Crystal; Symmetry; Theory; Volume [Å³/atom]
CsKTcO4; P2_1/m; r²SCAN; 22.4